First-principles data

formula, symmetry, method, remark, ΔEf [eV/atom]
InTaBaSi2, #65, revTPSS, doubtful: it includes the strain energy of another functional's geometry, -0.08
Hf2Ti3C2N3, #8, PBE, doubtful: it includes the strain energy of another functional's geometry, -1.42
Bi2Sc2AsCl, #156, LDA, doubtful: it includes the strain energy of another functional's geometry, -0.67
NbPb2ScO6, #38, LAK, -, -2.61